Simulation summary

[DFT (r2SCAN)] Sr3Ta6Si4O26 in No. 189: piezoelectric stress coefficient e33 maximized over crystal orientation = 1.02 C/m2, maximum longitudinal piezoelectric strain constant = 6.4 pC/N, maximum shear piezoelectric coefficient d = 12.7 pC/N, hydrostatic piezoelectric strain coefficient (magnitude) = 0.0 pC/N, largest longitudinal piezoelectric voltage constant = 22.5 mV m/N, largest electromechanical coupling k_t² = 1.6 %
[DFT (r2SCAN)] Na10Be4Si4O17 in No. 215: piezoelectric stress coefficient e33 maximized over crystal orientation = 0.31 C/m2, maximum longitudinal piezoelectric strain constant = 4.3 pC/N, maximum shear piezoelectric coefficient d = 7.5 pC/N, hydrostatic piezoelectric strain coefficient (magnitude) = 0.0 pC/N, largest longitudinal piezoelectric voltage constant = 61.9 mV m/N, largest electromechanical coupling k_t² = 1.1 %